DFT results

* body-centered tetragonal zinc(II) oxide: HSE06@PBE theoretical band gap 2.58 eV; vs measured: ZnO (phase not stated): band gap 3.37 eV (intrinsic ZnO)
* Ta5NbC3 in P1, neutral missing Ta atom (site 2 of 5), 36-atom cell, μi = μi(pure element): MACE-MPA-0 (machine-learned potential) formation energy 4.39 eV